First-principles data

According to PBE+D3(BJ), tetragonal Sn₂O (#141) has a volume per atom of 20.0 Å^3/atom.
According to PBEsol, rhombohedral ordered InAl₀.₅Ga₀.₅O₃ (#146) (at 9 GPa) has a volume per atom of 10.2 Å^3/atom.